Q: What does DFT (PBE) give for cubic RuFeNiAl (F-43m)?
A: The cell length a is 5.881 Å.

Task: estimate the rev-vdW-DF2 result for orthorhombic NiSnO<sub>2</sub>Cl<sub>2</sub> (Pmm2).
Answer: cell length a 3.387 Å, lattice parameter b 4.021 Å, length of lattice vector c 7.597 Å, D<sub>calc</sub> 4.499 g cm⁻³, avg. NN distance r<sub>NN</sub> 2.185 Å and mean spacing of neighbouring layers 7.597 Å

Task: estimate the DFT (PBEsol) result for rhombohedral Pb<sub>2</sub>TeS (R-3m).
Answer: cell length a 4.363 Å, length of lattice vector c 21.34 Å, D<sub>calc</sub> 8.129 g cm⁻³, avg. NN distance r<sub>NN</sub> 3.033 Å and minimum nearest-neighbour distance 2.979 Å

Q: What does DFT (PBE) give for a substitutional Mn impurity at the Fe site (Mn<sub>Fe</sub>) (13-fold site) in tetragonal Fe<sub>2</sub>P (P4/nmm) (Mn doping level: 25%)?
A: The cell length a is 3.493 Å, the length of lattice vector c is 5.771 Å, the average distance from the dopant atom to the nearest neighboring atom is 2.312 Å and the relative change in volume per atom is 2.777 %.

Task: estimate the DFT (r2SCAN) result for Hf6Al2CN (C2/m).
Answer: cell length a 11.40 Å, lattice parameter b 3.331 Å and length of lattice vector c 8.930 Å

Q: What does DFT (r2SCAN) give for monoclinic InCu<sub>7</sub>O<sub>4</sub> (C2/m)?
A: The cell length a is 6.343 Å, the lattice parameter b is 5.975 Å and the length of lattice vector c is 9.091 Å.

Task: estimate the PBE+D3(BJ) result for W5S6Se4 (Cm).
Answer: cell length a 15.54 Å, lattice parameter b 3.208 Å and length of lattice vector c 11.08 Å

Q: What does DFT (PBEsol) give for a substitutional Cu impurity at the Mg site (Cu<sub>Mg</sub>) in tetragonal MgAg<sub>3</sub> (I4/mmm) (1 out of 8)?
A: The cell length a is 4.050 Å, the length of lattice vector c is 8.163 Å, the average distance from the impurity site to the 12 nearest atoms is 2.831 Å and the relative change in volume per atom is -1.204 %.

Q: What does DFT (PBE) give for Mn substituting for Fe in bcc Fe (Im-3m) (1 in 32)?
A: The cell length a is 2.830 Å, the average distance from the impurity site to the 8 nearest atoms is 2.437 Å and the relative change in volume per atom is -0.059 %.

Q: What does DFT (r2SCAN) give for monoclinic Tl<sub>3</sub>AsSe<sub>2</sub>S (Cm)?
A: The cell length a is 7.545 Å, the lattice parameter b is 9.898 Å and the length of lattice vector c is 6.250 Å.

In experiments on Au (Fm-3m), a = 4.07 Å (fcc, 298 K) and the density is 19280 kg/m³ (bulk).
Q: What does DFT (PBE) give for Au?
A: The cell length a is 4.160 Å, the D<sub>calc</sub> is 18.18 g cm⁻³, the avg. NN distance r<sub>NN</sub> is 2.941 Å and the mean interatomic distance between gold and its 12 nearest neighbouring atoms is 2.941 Å.

In the lab, ZrAg (P4/nmm) shows a = 3.471, c = 6.603 Å (B11).
Task: estimate the DFT (PBEsol) result for B11 ZrAg (P4/nmm).
Answer: cell length a 3.445 Å, length of lattice vector c 6.530 Å, D<sub>calc</sub> 8.531 g cm⁻³, avg. NN distance r<sub>NN</sub> 2.877 Å and minimum nearest-neighbour distance 2.850 Å